Crystal  Space group  System  Functional  Result
CaMo2O5  P2_1/m  +3% biaxial strain parallel to (100)  DFT (LDA)  density of electronic states g(E) within roughly 0.4 eV on either side of the Fermi level 0.459 states/eV per atom
Ag2CdS2Se2Si  Pc  -  DFT-PBEsol  CBM effective mass 0.13 m0
Ga3PSb2  Imm2  -  DFT-r2SCAN  lowest q = 0 optical phonon frequency ν_opt (minus sign if imaginary) 59.79 cm⁻¹; orientation-averaged phonon thermal conductivity at room temperature 22.08 W/m-K; average lattice thermal conductivity of the isotopically pure crystal at room temperature 22.78 W/m-K
ClLuO4Sb2  P4/mmm  -  PET-OMat-S+D3(BJ) (machine-learned potential)  elastic modulus C44 29.89 GPa; isotropic Poisson ratio (VRH) 0.258; longitudinal acoustic velocity (polycrystalline average) 4.547 km s⁻¹; transverse acoustic velocity vT in polycrystalline form 2.595 km s⁻¹; ΘD (elastic) 348.1 K